formula, space group, case, functional, remark, result
ordered Ga0.2Al0.8N, "I-4m2, tetragonal", "temperature: 300, grain: 20", "Boltzmann equation in PET-MAD, on a structure that the potential relaxed and DFT didn't", -, mean lattice thermal conductivity in grains of 20 nm at 300 K by the Boltzmann equation in a learned potential 19.57 W/(m K)
ordered Sn0.5Ge0.125Si0.375 (100) surface, "P-43m, cubic", -, r2SCAN, may be polar, surface energy 0.93 J/m2
Pd3As2Se4, "C2/c, monoclinic", "temperature: 600, bands: hse06, carriers: electrons, doping: 19", r2SCAN's bands fitted to HSE06's (with spin-orbit coupling), -, "band gap of the bands used, in HSE06 with spin-orbit coupling 1.07 eV"
Tl2Cd3Te4, "Pnma, orthorhombic", -, r2SCAN+rVV10, -, energy of formation -0.43 eV/atom
LuTaB4, P6/mmm, -, G0W0@r2SCAN, -, lifetime of electrons at 2 eV by G0W0 18.0 fs; inelastic mean free path of electrons at 2 eV by G0W0 12.3 nm; inelastic mean free path of electrons at 5 eV by G0W0 2.7 nm; lifetime of holes at 2 eV by G0W0 18.6 fs; inelastic mean free path of holes at 2 eV by G0W0 11.2 nm
LiTl2CrF6, "R-3m, rhombohedral", -, r2SCAN, the magnetic order is undecided, largest atomic moment 2.41 μB; magnetisation 0.25 T; lead of parallel spins over the best other order -2 meV per magnetic atom
Cs4HgGa12Sb6P4, R-3, -, r2SCAN, -, density 5.64 g/cm³; energy above competing phases 54 meV/atom; cohesive energy 2.81 eV/atom
CrTiTaO6, "P4_2nm, tetragonal", -, "r2SCAN+DMFT at 600 K with no U on the anions, paramagnetic, at long wavelengths", -, long-wave refractive index by DMFT 2.34